PBEsol on HSE06 geometries gives Si on N's site in beta-Si3N4 in P63/m (charge 0, spin 1/2, on the N site with 3 Si at a mean 1.73 Å, about C3h symmetry, nucleus: N with 3 Si at 1.71 to 1.74 Å, 3.04 Å from the atom with the most spin, mean of 6 alike) (remark: this charge is never the stable one) an isotropic ¹⁴N hfcc of 5.16 MHz, a ¹⁴N anisotropic hyperfine constant b (A∥ = a + 2b) of 0.80 MHz, a ¹⁴N quadrupole coupling constant e²qQ/h of -2.00 MHz and a site spin magnetisation (Voronoi-cell integration) of 0.017 electrons.